Ni₂Cu₅ (space group C2/m)
functional: DFT (LDA)
average DOS within approximately ±0.2 eV of the Fermi level: 0.505 states/eV per atom

GeSn₆C (space group Pm)
functional: SCAN
average DOS within approximately ±0.2 eV of the Fermi level: 0.229 states/eV per atom

Ti2AlCu (space group P4mm), on the lattice of Ti2CoCu
functional: DFT-r2SCAN
average DOS within approximately ±0.2 eV of the Fermi level: 0.786 states/eV per atom
mean carrier speed at the Fermi energy: 2.959 10⁵ m/s

Sr2TiNbO6 (space group P4/mmm)
functional: LAK
average DOS within approximately ±0.2 eV of the Fermi level: 0.204 states/eV per atom

hexagonal dichromium nitride, -0.75% biaxial strain parallel to (0001)
functional: PW91
average DOS within approximately ±0.2 eV of the Fermi level: 1.048 states/eV per atom

osbornite (titanium nitride), uniaxial strain ε = -3% along [001]
functional: DFT-r2SCAN
average DOS within approximately ±0.2 eV of the Fermi level: 0.377 states/eV per atom
mean carrier speed at the Fermi energy: 7.799 10⁵ m/s

niobium diselenide (NbSe₂), two-dimensional (2D) nanosheet, uniaxial strain of +1% parallel to the shortest primitive vector
functional: GFN1-xTB (tight binding)
average DOS within approximately ±0.2 eV of the Fermi level: 1.605 states/eV per atom
strain-induced change in total energy: 0.197 meV atom⁻¹
uniaxial stress as force per unit width (positive for tension): 0.152 N/m

Ni₂Cu₃Ag₃ (space group P-6m2)
functional: DFT-r2SCAN
average DOS within approximately ±0.2 eV of the Fermi level: 0.477 states/eV per atom

BiRuO3 (space group R3c), +1.6% biaxial strain in the (0001) plane
functional: DFT-r2SCAN
average DOS within approximately ±0.2 eV of the Fermi level: 0.650 states/eV per atom

PbSi₂CGe₂ (space group P3m1), -0.8% biaxial strain parallel to (0001)
functional: r²SCAN+rVV10
average DOS within approximately ±0.2 eV of the Fermi level: 0.226 states/eV per atom
strain-induced change in total energy: 1.436 meV atom⁻¹
mean in-plane stress (negative in compression): -1.552 GPa

In₄GaN₃As₂ (space group R3m)
functional: DFT-PBE
average DOS within approximately ±0.2 eV of the Fermi level: 0.174 states/eV per atom

barium iron niobate (Ba₂FeNbO₆) (space group P4/mmm)
functional: DFT-r2SCAN
average DOS within approximately ±0.2 eV of the Fermi level: 0.139 states/eV per atom
spin polarisation in the vicinity of the Fermi level: -57.46 %
highest spin moment of any atom: 3.993 μB

ordered FeSe₀.₅Te₀.₅ (space group P4mm), -3.6% (001) biaxial strain, out-of-plane dimension fixed
functional: r²SCAN+rVV10
average DOS within approximately ±0.2 eV of the Fermi level: 0.524 states/eV per atom
mean carrier speed at the Fermi energy: 3.753 10⁵ m/s
spin polarisation in the vicinity of the Fermi level: 49.62 %
highest spin moment of any atom: 2.424 μB

CuAgIn₅Sn (space group P4mm), at 1 gigapascals
functional: DFT-r2SCAN
remark: doubtful
average DOS within approximately ±0.2 eV of the Fermi level: 0.331 states/eV per atom

Cu3Au-type Ni₃Pt, +0.75% biaxial strain parallel to (001)
functional: DFT-PBE
average DOS within approximately ±0.2 eV of the Fermi level: 1.641 states/eV per atom
mean carrier speed at the Fermi energy: 2.497 10⁵ m/s
spin polarisation in the vicinity of the Fermi level: -67.99 %
highest spin moment of any atom: 0.728 μB
strain-induced change in total energy: 1.026 meV atom⁻¹
mean in-plane stress (negative in compression): 1.867 GPa

PtNi₃AuZn₃ (space group P-4m2), +1.6% biaxial strain parallel to (100)
functional: DFT-PBE
remark: doubtful: the average over energy may be far from the value at the Fermi level itself, and can even change the other way
average DOS within approximately ±0.2 eV of the Fermi level: 0.676 states/eV per atom